| Formula | Symmetry | Method | HSE06 band gap including spin-orbit coupling [eV] | Valence-band-edge spin splitting calculated with HSE06 [meV] | Rashba parameter at the valence band maximum (HSE06) [eV Å] | HSE06 spin-splitting energy ΔE at the CBM [meV] | Valley splitting at the valence band maximum (HSE06) [meV] | Offset of the smallest direct gap above the band gap from the HSE06 hybrid functional with spin-orbit interaction [eV] |
|---|---|---|---|---|---|---|---|---|
| BiInO3 | Pna21 | HSE06 with spin-orbit coupling | 3.75 | 0.000 | 0.02 | 31 | 0.000 | 0.12 |